Simulation summary

revPBE+D3(BJ) gives Au1 In2 Sb2 (P-3m1, trigonal) (at 2 GPa) a density of states within about 0.2 eV of the Fermi energy of 0.544 states/eV per atom.